First-principles data

When the (001) surface of rock-salt ScN (space group Fm-3m) (13.6 Å film) is calculated with r2SCAN, the IP is 3.71 eV.

We ran r2SCAN on the (010) surface of In3Al2GaN6 (space group Cm) (10.0 Å film) and found that its IP is 5.28 eV.